Calculated properties

Compound; Symmetry; observed; Method; Shear modulus [GPa]; Young's modulus [GPa]; Poisson ratio; Density [g/cm³]; Hydrostatic bulk modulus [GPa]; Universal anisotropy index
B2GeHfO6; R-3; -; r²SCAN; 56.0; 147; 0.31; 5.50; 123; 1.2
ZrCuGa5; P4/mmm; -; r²SCAN; 33.9; 91.3; 0.35; 7.15; 97.7; 0.44
AlGeHo; Cmcm; -; r²SCAN; 63.5; 154; 0.22; 7.37; 90.8; 0.33
LaMg3Rh; P2_1/m; -; r²SCAN; 19.7; 52.1; 0.32; 4.48; 48.1; 1.3
CsGe; I41/acd; CsGe (cubic, P-43n): density = 4.28 g/cm³; r²SCAN; 8.1; 20.5; 0.27; 4.37; 14.9; 0.10
AgF6Sr2; Cmce; -; r²SCAN; 30.0; 78.4; 0.31; 4.67; 67.7; 0.04
CoGe2Sm; Cmcm; -; r²SCAN; 52.3; 136; 0.30; 8.18; 113; 0.15
Fe3NbO24P6V2; R3; -; r2SCAN+U; 62.2; 162; 0.30; 3.49; 136; 0.06
Ni3N; P6322; Ni3N (hexagonal, P6322): density = 7.66 g/cm³; r²SCAN; 79.4; 213; 0.34; 8.22; 222; 0.09
SrMnF6; R-3m; density = 4.43 g/cm³ (BaGeF6 type, powder, X-ray density); r2SCAN+U; 28.3; 74.5; 0.32; 4.30; 67.7; 0.60
Co4Ga3Zn; P4/mmm; -; r²SCAN; 94.4; 236; 0.25; 9.05; 156; 0.62
Ce(HCO2)3; R3m; -; r2SCAN+U; 29.6; 78.7; 0.33; 3.36; 77.9; 0.48
Ca2GePd; Amm2; -; r²SCAN; 15.3; 41.4; 0.35; 4.28; 44.9; 1.2
AgPd2Sc3; P4/mmm; -; r²SCAN; 36.9; 99.5; 0.35; 6.80; 108; 0.09
Ga2In3Mg4; C2/m; -; r²SCAN; 18.2; 48.8; 0.34; 4.90; 49.0; 1.6
wurtz-stannite CdCu2Se4Si; -; -; r²SCAN; 25.7; 68.3; 0.33; 5.40; 66.1; 0.25
C17H20F2N4O3S; P1; -; r2SCAN+rVV10; 7.3; 18.8; 0.29; 1.60; 13.0; 4.2
CuMgY2; P4/mmm; -; r²SCAN; 28.5; 72.6; 0.27; 4.51; 52.6; 0.74
Ag2CdGeSe2Te2; Fmm2; -; r2SCAN+rVV10; 12.6; 34.8; 0.38; 5.88; 48.3; 0.71
Co3MgNb2Sb3; Cc; -; r²SCAN; 85.8; 215; 0.25; 7.95; 146; 0.08
BaO10Sm2Ti3; Cmcm; -; r²SCAN; 70.3; 182; 0.29; 5.95; 142; 0.70
NaAl(AsO4)F; C2/c; density = 3.9 g/cm³ (durangite, single crystal, approximate, from specific gravity); r²SCAN; 64.6; 161; 0.25; 3.91; 102; 0.74
Mg2ZrSnO6; R3; -; r²SCAN; 94.8; 240; 0.26; 5.20; 169; 0.03
orthorhombic CuGeO3; -; density = 5.11 g/cm³, bulk modulus = 40 GPa; r2SCAN+rVV10; 33.6; 85.8; 0.27; 5.23; 48.2; 4.9